Simulation summary

Crystal, System, Theory, Remark, Base-10 logarithm of the binding constant K at 25 °C
ligand exchange reaction [In(H2O)6]³⁺ + H2PO2⁻ → [In(H2PO2)(H2O)5]²⁺ + H2O in water, "ligand, in any protonation state: hypophosphite", PBE0-D3(BJ)/SMD//B3LYP-D4 with no outer waters, the same calculation in ωB97M-V/SMD missed its lab check; the method's mean absolute error on like measurements is 8.8 log units, 11.8